First-principles data

Formula & Space group & System & Method & Remark & Result \\
\hline
C4H5N3O2 & #1 & under 8 GPa & BLYP+D3 & - & reciprocal of the direction-averaged inverse hole effective mass 1.468 m₀ \\
Na3Ba3Sb2Bi & #189 & - & PBEsol & - & elastic stiffness coefficient c33 57.95 GPa; elastic stiffness coefficient c44 23.78 GPa; ν (Hill average) 0.220; polycrystalline longitudinal elastic wave velocity vl 3.288 km s⁻¹; vt (polycrystal) 1.970 km s⁻¹; θD from the mean sound velocity 199.0 K \\
La2AlSi2 & #71 & - & r2SCAN & - & cell volume per atom 23.6 Å³ per atom \\
HfNi5 & Cmmm & - & r²SCAN+rVV10 & doubtful: it includes the strain energy of another functional's geometry & E_f -0.25 eV atom⁻¹ \\
LaY3Si4 & #38 & Amm2 ordering, 50% unlike pairs & r2SCAN & - & D(E) averaged from about 0.4 eV below to about 0.4 eV above EF 0.608 states/eV per atom; energy measured from that of the Amm2 ordering with an unlike-pair fraction of 39% -20.63 meV atom⁻¹ \\
Pb4Sn3Se2Te5 & #160 & - & PET-OMat-S (machine-learned potential) & - & E_f -0.40 eV atom⁻¹ \\
B2NP & - & sheet, in the unit cell of B2NAs & r2SCAN & - & IP 5.71 eV \\
HfTa3Nb3C7 & R3m & at 2.5 GPa & SevenNet-0 (machine-learned potential) & - & cell volume per atom 11.4 Å³ per atom \\
Ca2ZrO4 & #139 & - & DSH & - & calculated minimum direct energy gap 6.321 eV \\
GaB4N3P2 & #160 & - & vdW-DF2 & - & calculated minimum direct energy gap 1.201 eV \\
Ni2In & #63 & - & LDA & - & calculated band gap 0.00 eV \\
SrMgYTaO6 & #216 & - & SCAN+rVV10 & - & reciprocal of the direction-averaged inverse hole effective mass 1.134 m₀ \\